DFT results

DFT-LDA gives LiGaF4 (space group R-3m) (remark: doubtful: it includes the strain energy of another functional's geometry) a formation energy of -2.8 eV/atom.
PET-OMAD-S (machine-learned potential) predicts that monoclinic CaHfTa2O8 (space group P2) (-2.4% strain along [001], no Poisson relaxation) has a strain energy of 5.852 meV per atom and a σ (uniaxial, tension positive) of -6.449 GPa.